Computed values

| compound | space group | system | theory | result |
|---|---|---|---|---|
| NaAsF6 (sodium hexafluoroarsenate) | - | thin (001)-oriented layer, ~8 Å thick, indexed on the ordered crystal's axes, outermost F replaced by H | PBEsol | E_vac − E_CBM 2.57 eV |
| VAlO3 | R-3, No. 148 | (0001) slab, 13.6 Å slab | PET-OMat-S (machine-learned potential) | surface energy 1.36 J/m^2 |
| InGa4AlN6 | Cm, No. 8 | (010) slab, 9.8 Å slab | CHGNet 0.3.0+D3(BJ) (machine-learned potential) | surface energy 1.35 J/m^2 |
| RhCuAl4 | I422, No. 97 | - | PBE | cell length a 6.037 angstrom; cell parameter along the c axis 5.036 angstrom |